Calculated properties

am-InGaZnO4, O atom (bonded to 3 In at 2.08 to 2.13 Å), pristine, quenched model 6 / LAK on r2SCAN geometries (remark: such values missed their lab check; a learned potential made the glass) / quadrupole coupling C_Q of ¹⁷O 4.89 MHz